- Mn13Si3 in Pm-3m, No. 221: r2SCAN meta-GGA (remark: doubtful) density of electronic states g(E) within roughly 0.4 eV on either side of the Fermi level 0.653 states/eV per atom, spin polarisation near the Fermi level 72.81 %, max. atomic spin moment m_s 3.021 μB
- Mo2Ga2C in P6_3/mmc, No. 194, substitutional aluminum impurity at the molybdenum site (Al_Mo), 1 in 16: r2SCAN+D3(BJ)-ATM density of electronic states g(E) within roughly 0.4 eV on either side of the Fermi level 0.386 states/eV per atom
- W2V2S5Se3 in P3m1, No. 156, substitutional phosphorus impurity at the sulfur site (P_S) (site 1 of 5), 20% P: r2SCAN+D3(BJ) density of electronic states g(E) within roughly 0.4 eV on either side of the Fermi level 0.256 states/eV per atom, spin polarisation near the Fermi level 8.43 %, net spin magnetic moment per cell 1.205 μB, max. atomic spin moment m_s 0.990 μB
- V6PtGa in Pm-3, No. 200, neutral vanadium vacancy (Vac_V), 32-atom cell: DFT (PBEsol) density of electronic states g(E) within roughly 0.4 eV on either side of the Fermi level 1.167 states/eV per atom
- La5Ir2 in C2/c, No. 15: optB88-vdW density of electronic states g(E) within roughly 0.4 eV on either side of the Fermi level 1.109 states/eV per atom
- A15 Ti3Ir, substitutional rhenium impurity at the iridium site (Re_Ir), 1 in 8: HSE12 density of electronic states g(E) within roughly 0.4 eV on either side of the Fermi level 0.768 states/eV per atom
- Sr2PdNi3Sn4 in P-4m2, No. 115, neutral strontium vacancy (V_Sr), 30-atom cell: AM05 density of electronic states g(E) within roughly 0.4 eV on either side of the Fermi level 0.644 states/eV per atom
- Pb2HfNbO6 in Fm-3m, No. 225: HSE06 hybrid DFT density of electronic states g(E) within roughly 0.4 eV on either side of the Fermi level 0.334 states/eV per atom
- RbPdCuF5 in Imma, neutral Pd vacancy, 32-atom cell: vdW-DF2 density of electronic states g(E) within roughly 0.4 eV on either side of the Fermi level 0.321 states/eV per atom, spin polarisation near the Fermi level -20.08 %, net spin magnetic moment per cell 1.105 μB, max. atomic spin moment m_s 0.731 μB
- γ-Nb4N3: DFT (PBEsol) density of electronic states g(E) within roughly 0.4 eV on either side of the Fermi level 0.398 states/eV per atom
- Hf3Co in Cmcm, No. 63, neutral hafnium vacancy (V_Hf) (14-fold site), 24-atom cell: r2SCAN+rVV10 density of electronic states g(E) within roughly 0.4 eV on either side of the Fermi level 1.073 states/eV per atom
- TlPdF3 in Pm-3m, neutral F interstitial, 40-atom cell: optB88-vdW density of electronic states g(E) within roughly 0.4 eV on either side of the Fermi level 0.289 states/eV per atom
- La3Pt4 in R-3, Pd substituting for Pt (site 2 of 3), 1 in 16: HISS density of electronic states g(E) within roughly 0.4 eV on either side of the Fermi level 0.415 states/eV per atom
- famatinite-type Cu3SbSe4, substitutional ruthenium impurity at the antimony site (Ru_Sb), 1 in 4: HSE06 hybrid DFT density of electronic states g(E) within roughly 0.4 eV on either side of the Fermi level 0.171 states/eV per atom
- Pt2NiCuAl6 in P3m1: HLE17 density of electronic states g(E) within roughly 0.4 eV on either side of the Fermi level 0.213 states/eV per atom
- Ti2GaN MAX phase, substitutional lead impurity at the titanium site (Pb_Ti), 6.25% Pb: OFR2 density of electronic states g(E) within roughly 0.4 eV on either side of the Fermi level 0.451 states/eV per atom
- Pt2Ge in P31m, Au substituting for Pt (11-fold site), 1 in 18: HSE06 hybrid DFT density of electronic states g(E) within roughly 0.4 eV on either side of the Fermi level 0.124 states/eV per atom
- Sc2Co3Pt in R-3m, No. 166: DFT-LDA density of electronic states g(E) within roughly 0.4 eV on either side of the Fermi level 1.141 states/eV per atom, spin polarisation near the Fermi level -24.64 %, max. atomic spin moment m_s 0.729 μB
- MnPtCu2 in P4/mmm, No. 123, neutral manganese-on-platinum antisite defect (Mn_Pt), 32-atom cell: r2SCAN meta-GGA density of electronic states g(E) within roughly 0.4 eV on either side of the Fermi level 0.298 states/eV per atom, spin polarisation near the Fermi level -22.67 %, net spin magnetic moment per cell 40.36 μB, max. atomic spin moment m_s 4.154 μB
- ZnGa3Al12 in P4/mmm: DFT-LDA (remark: doubtful) density of electronic states g(E) within roughly 0.4 eV on either side of the Fermi level 0.419 states/eV per atom
- HfSnPt2Se8 in C2/m, No. 12, neutral hafnium-on-platinum antisite defect (Hf_Pt), 24-atom cell: rVV10 density of electronic states g(E) within roughly 0.4 eV on either side of the Fermi level 0.267 states/eV per atom
- Ru2CoAl3 in P4/nmm, No. 129: DFT-LDA density of electronic states g(E) within roughly 0.4 eV on either side of the Fermi level 0.680 states/eV per atom
- TiSi2 in C2/c, No. 15, substitutional niobium impurity at the titanium site (Nb_Ti), 1 in 10: r2SCAN meta-GGA density of electronic states g(E) within roughly 0.4 eV on either side of the Fermi level 0.285 states/eV per atom
- ScHf4In5 in P4/mmm, No. 123, neutral hafnium-on-scandium antisite defect (Hf_Sc), 40-atom cell: r2SCAN+SOC density of electronic states g(E) within roughly 0.4 eV on either side of the Fermi level 0.618 states/eV per atom
- LaRhSiN in P4/nmm, neutral Si-on-Rh antisite, 32-atom cell: DFT (PBEsol) density of electronic states g(E) within roughly 0.4 eV on either side of the Fermi level 0.363 states/eV per atom
- LaNiBi in P6_3/mmc, No. 194, substitutional phosphorus impurity at the bismuth site (P_Bi), 1 in 12: DFT (PBEsol) (remark: doubtful: the cells may differ in a second way, such as a distortion that only some of them made, so their differences needn't come from the stated change) density of electronic states g(E) within roughly 0.4 eV on either side of the Fermi level 0.590 states/eV per atom
- Mg2Sc3Hf in P4/mmm, No. 123, neutral magnesium vacancy (V_Mg), 24-atom cell: r2SCAN-L density of electronic states g(E) within roughly 0.4 eV on either side of the Fermi level 1.210 states/eV per atom
- YSb4Te7 in P-3m1: DFT-LDA density of electronic states g(E) within roughly 0.4 eV on either side of the Fermi level 0.383 states/eV per atom
- Zr5C4N in C2/m, No. 12, neutral zirconium vacancy (V_Zr) (site 3 of 3), 30-atom cell: HISS density of electronic states g(E) within roughly 0.4 eV on either side of the Fermi level 0.195 states/eV per atom
- Y2NiAl8 in P4/mmm, neutral Al interstitial, 33-atom cell: r2SCAN+rVV10 density of electronic states g(E) within roughly 0.4 eV on either side of the Fermi level 0.352 states/eV per atom
- Ti3Se4 in P6_3/m, No. 176, substitutional chlorine impurity at the selenium site (Cl_Se) (4-fold site), 1 in 16: DFT (PBEsol) density of electronic states g(E) within roughly 0.4 eV on either side of the Fermi level 0.581 states/eV per atom
- CuIrPt2Ni4Al8 in C2/m: HSE06 hybrid DFT density of electronic states g(E) within roughly 0.4 eV on either side of the Fermi level 0.306 states/eV per atom, alloy formation enthalpy from the R-3m parent compounds IrPtNi2Al4 and CuPtNi2Al4 2.936 meV per atom